First-principles data

The reaction [C2H3O2]* + Ru(dmpd)2 → dmpd* + [C2H3O2]Ru(dmpd)* (Ru(dmpd)2 = bis(2,4-dimethylpentadienyl)ruthenium) at a full inhibitor layer of acetic acid (bound by AcOH → C2H3O2* + ½ H2; 7.6 per nm²), less one molecule per cell, on bare Ru(0001) (1.57 nm² cell) was studied in rev-vdW-DF2//r2SCAN+rVV10 (remark: not checked against measurements; from a constrained structure, not a true saddle), where its transition-state energy relative to the separated reactants equals 5.25 eV and its activation barrier from the adsorbed state equals 5.74 eV.
Within rev-vdW-DF2//r2SCAN+rVV10, the reaction [C4H12NSi]* + Ru(dmbd)(CO)3 → [C4H12NSi]Ru(dmbd)(CO)2* + CO (Ru(dmbd)(CO)3 = tricarbonyl(2,3-dimethylbutadiene)ruthenium) at a full inhibitor layer of bis(dimethylamino)dimethylsilane (bound by SiMe2(NMe2)2 + H* → SiC4H12N* + C2H7N; 0.7 per nm²) on methylated amorphous SiO2 (a model of SiOCH), with 2.8 Si-CH3 and 1.4 OH per nm² (1.45 nm² cell) (remark: not checked against measurements; an unconfirmed saddle; one patch of a glass that a learned potential made; the slab may have a lower form) is found to have a transition-state energy relative to the separated reactants of 1.18 eV and an activation barrier from the adsorbed state of 1.72 eV.
Within rev-vdW-DF2//r2SCAN+rVV10, the reaction Hf(NEtMe)4 → HfC12H32N4(H)* (in which the surface's O-H bond parts, with what it took from the surface in brackets; Hf(NEtMe)4 = tetrakis(ethylmethylamido)hafnium) at a full inhibitor layer of butanethiol (bound by BuSH + OH* → C4H9S* + H2O; 3.3 per nm²), less one molecule per cell, on a-HfO2 with a surface OH coverage of 6.7 per nm² (supercell area of 1.19 nm²) (remark: not checked against measurements; from a constrained structure, not a true saddle; one patch of a glass that a learned potential made) is found to have a transition-state energy relative to the separated reactants of -0.76 eV, an activation barrier from the adsorbed state of 0.26 eV and an increase in TS energy caused by the inhibitor, relative to the uninhibited surface, each at its best site of 0.47 eV.
Within ωB97M-V//r2SCAN+rVV10, the reaction O-H* + Mo(MeCp)(CO)2(NO) → O-Mo(CO)2(NO)* + MeCpH (Mo(MeCp)(CO)2(NO) = dicarbonyl(methylcyclopentadienyl)(nitrosyl)molybdenum) at a full inhibitor layer of acetic acid (bound by AcOH + OH* → C2H3O2* + H2O; 5.4 per nm²), less one molecule per cell, on amorphous Al2O3 with 7.2 OH per nm² (1.11 nm² cell) (remark: not checked against measurements; a higher saddle may lie on the way; an unconfirmed saddle; one patch of a glass that a learned potential made; the reference layer relaxed to a lower form; the slab has a lower form) is found to have a transition-state energy relative to the separated reactants of 2.24 eV, an activation barrier from the adsorbed state of 3.30 eV and an increase in TS energy caused by the inhibitor, relative to the uninhibited surface, each at its best site of 1.62 eV.